Simulation summary

crystal & space group & system & functional & result \\
\hline
BrClO$_2$Tl$_2$ & Pmm2 & - & QSGW & calculated direct band gap 2.847 eV \\
RbPbI3 & R-3c & - & r2SCAN+SOC & calculated direct band gap 0.981 eV \\
Ag$_3$HfNaTe$_4$ & P$\bar{4}$3m & uniaxial strain ∥ [001]: +1.6% & hybrid DFT (HSE06) & calculated direct band gap 2.958 eV; m$_h$* (harmonic average over directions) 0.520 mₑ; E$_{strained}$ − E$_{unstrained}$ 1.577 meV/atom; axial stress under uniaxial loading (tensile positive) 0.446 GPa \\
CdCu$_2$Se$_2$SiTe$_2$ & C2 & uniaxial strain ∥ [001]: -3% & GLLB-SC & calculated direct band gap 1.262 eV \\
As$_2$CaIn$_2$ & P6$_3$/mmc & - & hybrid DFT (HSE06) & calculated direct band gap 0.499 eV \\
C$_5$FeSe$_5$ & C2/c & - & r2SCAN0 & calculated direct band gap 3.281 eV \\
C$_7$H$_9$N & Fdd2 & under 0.5 GPa pressure & r2SCAN+rVV10 & calculated direct band gap 4.345 eV \\
Nb$_6$O$_{16}$Sr & Amm2 & - & hybrid DFT (HSE06) & calculated direct band gap 3.873 eV; m$_h$* (harmonic average over directions) 2.387 mₑ \\